Computed values

| Crystal | Space group | Case | Method | Result |
|---|---|---|---|---|
| C5H3BrOS | P21/c | - | HSE06+D3 | calculated minimum vertical band gap 3.793 eV |
| In4Ga3As4Sb3 | R3m | - | DFT-HSE06 | calculated minimum vertical band gap 0.410 eV |
| SnGe2Br6 | C2/m | - | rev-vdW-DF2 | calculated minimum vertical band gap 1.895 eV |
| C2H5Cl | P21/c | under an applied pressure of 1 GPa | B3PW91 | calculated minimum vertical band gap 7.538 eV |
| Co2ClI5 | Amm2 | - | DFT-HSE06 | calculated minimum vertical band gap 1.326 eV |
| C4H9N5 | C2/c | -1.5% biaxial strain in the (001) plane | DFT-r2SCAN | calculated minimum vertical band gap 5.657 eV |
| RbCs3OBr2 | Immm | - | DFT-HSE06 | calculated minimum vertical band gap 1.746 eV |
| Hf4SnS7Se3 | P3m1 | +2.4% uniaxial strain along [11-20] | vdW-DF3-opt1 | calculated minimum vertical band gap 1.153 eV |
| Li2PtH6 | Fm-3m | +2% uniaxial strain along [110] | DFT-r2SCAN | calculated minimum vertical band gap 4.816 eV |
| CdAgCsSe2 | I-4m2 | keeping the CsAgCdTe2 lattice | DFT-HSE06 | calculated minimum vertical band gap 1.508 eV; median ħω of optical transitions 5.776 eV |
| MgPbP2 | I-42d | +2.4% uniaxial strain along [001] | DFT-HSE06 | calculated minimum vertical band gap 1.083 eV; hole conductivity effective mass (directional harmonic mean) 0.228 m_0; median ħω of optical transitions 4.056 eV; energy relative to the unstrained structure 2.219 meV per atom; uniaxial tensile stress (negative in compression) 1.178 GPa |
| Na2UO4 (sodium monouranate) | Pbam | +1.5% shear, axes [010] and [100] | DFT-HSE06 | calculated minimum vertical band gap 3.892 eV; hole conductivity effective mass (directional harmonic mean) 3.199 m_0 |